DFT results

## HfMoSi in P3m1, No. 156
PET-OMAD-S (machine-learned potential) results
lowest zone-center optical phonon frequency (negative if imaginary): 123.6 cm-1